DFT results

| Compound | Symmetry | Case | Method | Result |
|---|---|---|---|---|
| tetragonal HfV₃P₂ (hafnium vanadium phosphide) | I4mm | - | r2SCAN+SOC | DOS within ~0.2 eV of EF 0.716 states/eV per atom |
| NbZrAg | I4mm | on the lattice of HfZrAg | r2SCAN+SOC | DOS within ~0.2 eV of EF 1.452 states/eV per atom; avg. Fermi velocity vF 2.445 10⁵ m/s |